According to CAM-B3LYP, Cu2HgGeS4 [Fmm2] has a calculated band gap of 3.73 eV. In experiments on Cu2HgGeS4 (high-temperature orthorhombic, Pmn21), the band gap is 1.6 eV.
According to r2SCAN-L, ordered Pb2Se2.5S0.5 [C2/m] has a calculated band gap of 0.00 eV.
At the GGA-PBEsol level, Zr2Pd2InAs [I-42d] (remark: doubtful) shows a hole effective mass (harmonic mean over directions) of 0.481 m_0.
According to HSE06+D3, Hf2TiSSe5 [P3m1] (+1.5% (0001) biaxial strain, out-of-plane dimension fixed) has a calculated band gap of 0.76 eV.
According to HSE06 hybrid DFT, Y4AsSb2Se [Imma] (ordered, space group Imma, 62% unlike pairs) (remark: doubtful: it includes the strain energy of another functional's geometry) has an energy relative to the P2/m ordering of 20.47 meV/atom.
According to HSE06 hybrid DFT, Ir7Ga3 [C2/m] has a heat of formation of -0.13 eV/atom.
According to PET-OMat-S (machine-learned potential), Nb2CoIrNi8 [P-4m2] (+1.6% uniaxial strain parallel to [100]) has a mean atomic volume of 12.2 Å3/atom.
At the PET-OMat-S (machine-learned potential) level, Zr2GeC MAX phase [P63/mmc] shows a C44 of 97.57 GPa, a ν (Hill average) of 0.248, a longitudinal sound speed in the polycrystalline material of 6.077 km/s, a polycrystalline transverse sound velocity of 3.519 km/s and a Debye temperature derived from elastic moduli of 455.5 K.
According to GGA-PBEsol, GaB4N3P2 [R3m] (remark: doubtful: the gap is so narrow that the bands may be crossed or inverted) has a calculated smallest direct gap of 0.603 eV.
At the optB88-vdW level, Ag2SiSeTe2 [Cmc21] (ε_biax = +0.8% in the (100) plane) shows a calculated smallest direct gap of 0.604 eV.
At the DFT-LDA level, Cd2SeTe [P3m1] (remark: doubtful: the gap is so narrow that the bands may be crossed or inverted) shows a calculated band gap of 0.07 eV.
According to HSE06 hybrid DFT, W5CoRu5Pt [Imm2] has a density of states within about 0.4 eV of the Fermi energy of 0.579 states/eV per atom.
According to PET-OMat-S (machine-learned potential), ZrFeZn5 [P4/mmm] (remark: without LO-TO splitting) has a top zone-centre optical mode of 266 cm⁻¹.
At the r2SCAN meta-GGA level, ordered Cs1.5Rb0.5IrClBr5 [Pmm2] (pressurized to 2 GPa) shows an a of 7.178 angstrom, a unit-cell parameter b of 7.198 angstrom, a cell length c of 10.35 angstrom, a mass density of 5.400 g cm⁻³, an average nearest-neighbor distance of 2.698 angstrom and a minimum first-shell distance around Cs of 3.592 angstrom.
At the GFN1-xTB (tight binding) level, Al2PAs [R3m] (-2.4% biaxial strain in the (10-10) plane) shows a mean atomic volume of 20.8 Å3/atom.
According to PET-OMat-S (machine-learned potential), NbW6Al [R-3m] (remark: without LO-TO splitting) has a top zone-centre optical mode of 301 cm⁻¹.
At the GGA-PBEsol level, ZrSiS4 [I41/amd] shows a mean atomic volume of 20.8 Å3/atom.
According to PET-OMat-S (machine-learned potential), Hg5BeS3Se3 [P3m1] has a mean atomic volume of 26.6 Å3/atom.
At the PBEsol+U level, Cs2MnF4 (cesium tetrafluoromanganate(II)) [I4/mmm] shows a maximum local spin moment of 4.486 μB.
According to HSE06+D3, C6H4BrNO [P21] (pressurized to 8 GPa) has a calculated band gap of 2.29 eV.
At the r2SCAN meta-GGA level, ordered GaP0.8As0.2 [R-3m] shows a mass density of 5.277 g cm⁻³, an average nearest-neighbor distance of 2.539 angstrom, an a of 3.641 angstrom, a cell length c of 45.02 angstrom and a ⟨dNN⟩ (Ga site, 6-fold coordination) of 2.585 angstrom.
According to MACE-MPA-0 (machine-learned potential), Co5Pt2PdNi2 [P4/mmm] has a C44 of 133.1 GPa, a ν (Hill average) of 0.290, a longitudinal sound speed in the polycrystalline material of 5.370 km/s, a polycrystalline transverse sound velocity of 2.919 km/s and a Debye temperature derived from elastic moduli of 416.8 K.
According to HSE06 hybrid DFT, RbCoO2 [P63/mmc] has a calculated band gap of 3.83 eV.
According to GGA-PBEsol, WFe2Ni [P4/mmm] (ε_biax = +0.8% in the (001) plane) (remark: doubtful: the k-mesh, or the interpolation on it, may be too coarse) has a MCA energy (positive for easy-axis anisotropy) of 0.078 meV/atom and a Ku of 1.087 MJ/m³.